Calculations on the silicon-silicon pair (SiHf–SiHf) in hafnon (hafnium orthosilicate) (charge -1, spin 1/2, about C1 symmetry, nucleus: Si with 4 O at 1.67 to 2.07 Å, part of the defect and with the most spin) with HSE06 (remark: this charge is never the stable one; the isotropic part lacks core polarization) yield a ²⁹Si principal hyperfine coupling constant (smallest in magnitude) of -1588 MHz, an intermediate-magnitude principal value of the ²⁹Si hyperfine tensor of -1590 MHz and a silicon-29 hyperfine interaction along the principal axis of strongest coupling of -1758 MHz.
Calculations on the reaction Co(acac)3(g) + 4 SiH3Cl(g) → CoSi2(s) + 3 CH3CCH(g) + 2 SiCl2(g) + 6 CO(g) + 21/2 H2(g) (acac: acetylacetonate) with ωB97M(2) with measured sublimation enthalpies and rev-vdW-DF2's formation energy of the solid (remark: the same calculation in ωB97M-V missed its lab check) yield a ΔH(298 K) of reaction of 12.90 eV.
Calculations on [MoO(C6H4O2)(OH)(H2O)](aq) (distorted trigonal bipyramidal, doublet, ligand bound by 2 phenolic O; ligand, in any protonation state: catecholate) with B3LYP-D4/C-PCM with no outer waters yield a max. harmonic vib. freq. of 3783 cm-1.
With HSE06, we obtain for an O vacancy with added 2 H near the interface of SiO2 on relaxed Si0.25Ge0.75(001) (0.0 Å into the amorphous SiO2 from interface 1) (remark: one site in one model; not checked against measurements) a binding energy of 2 H relative to free atoms (positive = bound), in charge state 0 before and after of 4.53 eV, an E_b(2 H), free-atom reference, positive if bound, E_F at E_V(Si0.25Ge0.75) of 4.53 eV, an energy to remove 2 H atoms to the free-atom limit, Fermi level at the Si0.25Ge0.75 midgap of 4.53 eV and a binding energy relative to 2 free H atoms (positive if bound), Fermi level at the CBM of Si0.25Ge0.75 of 4.53 eV.
Calculations on niobium replacing boron (NbB) in cubic boron arsenide (F-43m, No. 216) (with the pure elements as reservoirs) with r2SCAN with HSE06 band edges (remark: not checked against measurements) yield a midgap formation energy of 4.65 eV and a q minimizing the formation energy E_f(q) at E_F = E_g/2 above the VBM of 0.00 e.
With RPBE//r2SCAN+rVV10, we obtain for a neutral S atom on N's site in GaN(000-1) with adsorbed H (H on three top atoms in four, 1.05 nm² cell) (remark: r2SCAN+rVV10 missed its lab check; its electronic state is in doubt; the polar slab has an unscreened field) an E_seg from atomic layer 5 to a 3-fold surface-layer site (negative if favourable) of -1.69 eV and a third-atomic-layer segregation energy referenced to the fifth atomic layer (negative if exothermic) of -0.29 eV.
With HSE06 on r2SCAN geometries, we obtain for an O atom (bonded to 1 In and 2 Ga at 1.85 to 2.25 Å) in amorphous In-Ga oxide (In:Ga = 1:5) (defect-free, quenched sample 4) (remark: such values missed their lab check; a learned potential made the glass) a ¹⁷O QCC (C_Q) of 3.66 MHz.
With rev-vdW-DF2, we obtain for the reaction Hf(NH3)Br3* → HfBr3* + NH3* on Hf/N-terminated HfN(100) (remark: this method puts whole depositions too far uphill) a Δ_rE for separately adsorbed species of 0.11 eV.
Calculations on an F atom (in FN; bonded to N) of reacted NF3 (split into FN (on O) and 2 × F (on Zn)) on bare w-ZnO(10-10) (coverage 0.75 per nm²) with r2SCAN ΔSCF on r2SCAN+rVV10 geometries (remark: not checked against measurements; other products may be lower) yield an initial-state term of ΔE_B(F 1s) relative to F attached to N in NF3 gas of -1.20 eV.
Calculations on the carbon-tin pair (CO–SnGa) in monoclinic gallium(III) oxide (charge 0, spin 1/2, on the Ga site with 6 O at a mean 2.00 Å and the O site with 3 Ga at a mean 1.87 Å, about Cs symmetry, nucleus: O with 3 Ga at 1.86 to 1.95 Å, 2.99 Å from the atom with the most spin, mean of 2 alike) with r2SCAN on HSE06 geometries (remark: this charge is never the stable one; in a test radical the isotropic part was over 25% off the all-electron value) yield a ¹⁷O isotropic hyperfine coupling constant of -6.31 MHz and an axial component of the ¹⁷O hyperfine tensor, (A∥ − A_iso)/2 of -2.58 MHz.
With B3LYP-D4/C-PCM with no outer waters, we obtain for the aqueous species Cu(C7H5O3)(OH)⁻ (linear, singlet, ligand bound by 1 carboxyl O, protonated at phenolic O; ligand, in any protonation state: salicylate) an oxygen–hydrogen bond length for the most positive hydrogen of 1.003 Å, a ZPE of 314.5 kJ mol⁻¹ and a coordination number of Cu of 2.
With RPBE-D3//r2SCAN+rVV10, we obtain for EtOH adsorbed on hydroxylated tetragonal SrTiO3(001), SrO-ended, with 3.3 OH that bridge two Sr and 3.3 lattice OH per nm² (coverage 0.83 per nm², reacted: split into C2H5O (on Sr) and H (on O), 1 O-H bond opened) (remark: not checked against measurements; the real surface's reconstruction is left out; the surface is metastable, as it has a lower form; other products may be lower) a reactive chemisorption energy, gas-phase reference (negative = exothermic) of -1.09 eV.
With HSE06+D3(BJ), we obtain for V_W near the a-HfO2/1L-WSe2 interface (3.2 Å into the monolayer WSe2 from interface 1, at a site bonded to 6 Se) (remark: one site in one model; the carrier is trapped on other atoms nearby; the defect moves or rebonds away from this site; this method missed its lab check; includes rebonding) a total mass-weighted displacement, +1/-1 of 18.5 amu^½ Å.
Calculations on an O atom (neighbours Ga at 1.84 Å (which has 4 O), Zn at 1.98 Å (4 O), Zn at 2.09 Å (4 O), Zn at 2.16 Å (4 O)) in amorphous In-Ga-Zn-O (In:Ga:Zn = 1:4:1) (defect-free, quenched sample 8) with r2SCAN ΔSCF (remark: not checked against measurements; a learned potential made the glass) yield a ΔE_B(O 1s) with respect to the pristine-film O average of 0.03 eV.
With DD-r2SCAN, we obtain for the fluorine-zirconium pair (FO–ZrSc) in bixbyite scandia (in its lowest form at each charge) (remark: the supercell may bias an open shell's anisotropy; not checked against measurements) a lowest (most negative or least positive) strain derivative of the formation energy among defect orientations, (001) biaxial tension, charge state -1, Fermi level at the valence band maximum of -136 meV/%, a largest (most positive) strain derivative of the formation energy among defect orientations, (001) biaxial tension, charge state -1, Fermi level at the valence band maximum of -123 meV/%, a minimum ∂E_form/∂ε over orientations, uniaxial tension along [110] with lateral relaxation, charge state -1, Fermi level at E_v of -69 meV/% and a maximum strain derivative of the defect formation energy over orientations, uniaxial tension along [110], charge state -1, Fermi level at the VBM of -36 meV/%.
With r2SCAN ΔSCF on r2SCAN+rVV10 geometries, we obtain for a Ti atom (bonded to 4 I, and to O of the surface) of intact adsorbed TiI4 on OH/H-terminated Si(100)-(2×1) (one of each per dimer, all OH on the same side of the dimer row) (coverage 0.85 per nm²) (remark: not checked against measurements; the surface is metastable, as it has a lower form; less sure for a transition metal in a compound) an initial-state part of the Ti 2p3/2 shift (relative to Ti bonded to 4 I in gaseous titanium tetraiodide) of -0.26 eV.
With DD-PBE0 on HSE06 geometries, we obtain for ruthenium at an interstitial site (Ru_i) in wurtzite gallium(III) nitride (P63mc, No. 186) (charge +1, spin 1/2, about Cs symmetry, nucleus: Ru with 6 N at 2.21 to 2.50 Å and 6 Ga at 2.28 to 2.69 Å, part of the defect and with the most spin) (remark: not checked against measurements; this charge is never the stable one) a C_Q(¹⁰¹Ru) of -101 MHz.
Calculations on gaseous PdCp2 (name: bis(cyclopentadienyl)palladium) with ωB97M-V//ωB97X-D3(BJ) (remark: not checked against measurements; a ground state's spin is unsure) yield a vertical IE of 6.31 eV, an EA (vertical) of 0.72 eV and an electron affinity (adiabatic, anion rearranged) of 1.42 eV.
Calculations on an W-atom interstitial in amorphous SiCN:H film material with hydrogen concentration of 21 at.% (charge 0, mean over cells) with r2SCAN (remark: the glass is a bond-switching model; the guest binds to a flaw of the glass in some cells) yield an atoms-in-molecules charge of W in the pre-migration state of 0.76 e, a net spin moment at the start of migration of 1 μB, a W nearest-neighbor distance before migration of 1.82 Å and a strain energy of the glass in the initial state of migration of 5.22 eV.
Calculations on the gas-phase reaction CH3CH2NH2 → C2H4 + NH3 with transition-state theory on ωB97M(2)//PBE0-D3(BJ) with Lindemann falloff (remark: the same calculation in ωB97M-V missed its lab check on main-group rates) yield a log10 of the rate constant in s⁻¹ at 300 °C in 100 Pa of N2 of -12.8.
Calculations on the aluminum-zirconium pair (AlLa–ZrLa) in hexagonal lanthana (charge -1, C1 symmetry, local vibrational mode: the 4th highest of 4 found about its light atoms, mainly a stretch of O-Al) with r2SCAN (remark: its lab check passed, but had no case like this) yield a vibrational frequency in the harmonic approximation of 599 cm-1 and a harmonic vibrational frequency with ¹⁸O substituted for ¹⁶O at an O site 1.82 Å from the defect Al atom of 583 cm-1.
With optB88-vdW//rev-vdW-DF2, we obtain for the reaction SiH3N(CH3)2* → N(CH3)2* + SiH3* on Co/Si-terminated CoSi(100) precovered with 3.4 N(CH3)2 per nm² (1.17 nm² cell) (remark: the same calculation in rev-vdW-DF2 missed its lab check on clean surfaces' barriers; the barrier may be too high, as the path starts above the reactants' lowest state) a saddle-point energy with respect to the gaseous reactant of 0.37 eV and a ΔE_TS relative to the clean surface (gas-phase reference for both) of 1.31 eV.
Calculations on a surface Ti atom (bonded to 5 N, and to Cl of the adsorbate; 0.1 Å above the adsorbate-free surface's top heavy atom) beside the adsorbed product of the step TaCl5 → TaCl4* + Cl* on TiN(100) (clean surface) (coverage 0.86 per nm²) with RPBE ΔSCF on r2SCAN+rVV10 geometries (remark: its lab check passed, but had no case like this; the product may have lower forms) yield a binding energy offset of the titanium 2p3/2 photoemission peak from the substrate's own peak of 0.46 eV.
Calculations on an O atom (bonded to 2 Ga and 2 Zn; 2.98 Å from the defect) at an O vacancy holding one H (charge +1; as H on metal; the missing O was bonded to 2 Ga and 2 Zn; nearest metals Zn at 1.8 Å, Ga at 1.9 Å, Ga at 2.4 Å, Zn at 2.4 Å and Ga at 3.5 Å) in amorphous In-Ga-Zn-O (In:Ga:Zn = 1:3:6) with LAK on r2SCAN geometries (remark: such values missed their lab check; a learned potential made the glass) yield a ¹⁷O QCC (C_Q) of -1.88 MHz.